Computed values

With PET-MAD-S 1.6 (machine-learned potential), we obtain for ordered CdS0.6Te0.4 [I-4m2, #119] a formation energy of -0.70 eV/atom.
With PET-OMAD-S (machine-learned potential), we obtain for Al1 Ga3 Sb2 Sn1 Te1 [Cm, #8] a volume of 29.1 Å³/atom.